Computed values

At the r2SCAN level, the cubic zinc peroxide (100) surface (terminated by O over Zn, from the bulk band edges) shows an E_vac − E_VBM of 5.63 eV.

At the r2SCAN level, the chiolite Al3F14Na5 (101) surface (terminated by F over F and F, from the bulk band edges) shows an E_vac − E_VBM of 9.40 eV.

At the r2SCAN level, the cubic hafnium oxide (331) surface (terminated by O over Hf, from the bulk band edges) shows an E_vac − E_VBM of 6.13 eV.

According to r2SCAN, the (001) surface of Gd3Y13O24 (C2) (ending in Gd3YO6 over YO2, from the bulk band edges) has an E_vac − E_VBM of 4.85 eV.

According to r2SCAN, the monoclinic PRuSe (100) surface (P2_1/c) (terminated by Se over Ru, from the bulk band edges) has an E_vac − E_VBM of 5.06 eV.

According to HSE06, the cubic spinel germanium nitride (110) surface (terminated by a half layer of N over a half layer of Ge, a half layer of N and Ge2N2, from the bulk band edges) has an E_vac − E_VBM of 7.89 eV.

According to HSE06, the orthorhombic Br5CK2OOs (100) surface (Pnma) (terminated by O over Br, C and OsBr2, from the bulk band edges) has an E_vac − E_VBM of 6.97 eV.

According to HSE06, the (110) surface of C28H26Mn2N4O10 (P-1) (ending in H over MnCH, from the bulk band edges) has an E_vac − E_VBM of 6.28 eV.

According to HSE06, the cubic Cs2F6KMo (100) surface (Fm-3m) (terminated by a half layer of Cs over F, from the bulk band edges) has an E_vac − E_VBM of 3.60 eV.

According to r2SCAN, the rhombohedral Ga2Mg3S6 (10-11) surface (R3) (terminated by a half layer of Ga over S, from the bulk band edges) has an E_vac − E_VBM of 6.79 eV.

According to r²SCAN+U, the triclinic RbMnCl3·2H2O (021) surface (P-1) (terminated by ClH over RbMnClH2O2, from the bulk band edges) has an E_vac − E_VBM of 6.31 eV.

According to HSE06, the monoclinic C2H8Cl2CuN4 (11-1) surface (C2/c) (terminated by 3 N over H2N, from the bulk band edges) has an E_vac − E_VBM of 7.36 eV.

At the r²SCAN+rVV10 level, the monoclinic C6H5Br3Se (010) surface (C2/c) (terminated by a half layer of Br over 2 Se, from the bulk band edges) shows an E_vac − E_VBM of 6.68 eV.

According to r2SCAN, the (010) facet of orthorhombic silicon triboride (SiB3) (Imma) (terminated by a half layer of Si over Si, from the bulk band edges) has an E_vac − E_VBM of 5.64 eV.

At the HSE06 level, the tetragonal O8PVY2 (100) surface (I-4m2) (terminated by O over O and Y2VO4P, from the bulk band edges) shows an E_vac − E_VBM of 8.65 eV.

At the HSE06 level, the orthorhombic Ba2NO3Ta (011) surface (Cmcm) (terminated by Ba2NO3Ta over Ba2NO3Ta, from the bulk band edges) shows an E_vac − E_VBM of 3.66 eV.

At the r2SCAN level, the monoclinic NbO4Ta (110) surface (C2/m) (terminated by O over O and Ta, from the bulk band edges) shows an E_vac − E_VBM of 3.66 eV.

At the r2SCAN level, the cubic Ca6O8Sn (100) surface (Fm-3m) (terminated by O over Ca4O2, from the bulk band edges) shows an E_vac − E_VBM of 4.86 eV.

According to HSE06, the orthorhombic Cu2MgO3 (100) surface (Pmmn) (terminated by Cu2MgO3 over Cu2MgO3, from the bulk band edges) has an E_vac − E_VBM of 5.63 eV.

At the HSE06 level, the (20-1) facet of monoclinic lithium cuprate (Li2CuO2) (C2/m) (terminated by Li over O, from the bulk band edges) shows an E_vac − E_VBM of 4.20 eV.

Experiment gives CsPbBr3 (Pnma) an ionisation energy of 5.91 eV (film, UPS). According to HSE06, the orthorhombic cesium lead bromide (001) surface (Pnma) (terminated by Br over Cs, from the bulk band edges) has an E_vac − E_VBM of 6.41 eV.

At the HSE06 level, the monoclinic Ca4O9Ru2 (10-1) surface (P2_1/c) (terminated by O over Ca3O, from the bulk band edges) shows an E_vac − E_VBM of 5.24 eV.

According to r²SCAN+U, the orthorhombic Cr2O8SnTe (010) surface (Cmmm) (terminated by 2 O over Cr2SnTeO4, from the bulk band edges) has an E_vac − E_VBM of 6.99 eV.

At the HSE06 level, the triclinic AlH4KO14P4 (010) surface (P-1) (terminated by a half layer of KH2 over O, from the bulk band edges) shows an E_vac − E_VBM of 7.67 eV.

According to HSE06, the orthorhombic GaS5Sr2Y (010) surface (Cmc2_1) (terminated by S over S, from the bulk band edges) has an E_vac − E_VBM of 7.17 eV.

According to r2SCAN, the (10-10) surface of hexagonal InGaO3 (P63/mmc) (ending in GaO2 over In2O2, from the bulk band edges) has an E_vac − E_VBM of 6.58 eV.

At the HSE06 level, the (0001) surface of BaAg6F12 (R-3m) (ending in BaAg6F12 over BaAg6F12, from the bulk band edges) shows an E_vac − E_VBM of 6.17 eV.

At the r²SCAN+U level, the β-nickel pyroarsenate (010) surface (terminated by Ni over 2 O, from the bulk band edges) shows an E_vac − E_VBM of 7.75 eV.

According to HSE06, the (001) surface of Sr5Mo2N7 (P-1) (ending in Mo over N, from the bulk band edges) has an E_vac − E_VBM of 4.00 eV.

At the r²SCAN+rVV10 level, the tetragonal AsGa4Sb3 (101) surface (I-42m) (terminated by a half layer of Sb over Ga, from the bulk band edges) shows an E_vac − E_VBM of 4.69 eV.

According to r2SCAN, the triclinic rubidium niobate (01-1) surface (terminated by a half layer of Rb over O, from the bulk band edges) has an E_vac − E_VBM of 4.80 eV.

According to r²SCAN+rVV10, the monoclinic C16H12CdCl2N4O2 (001) surface (C2/c) (terminated by H over H and H, from the bulk band edges) has an E_vac − E_VBM of 5.65 eV.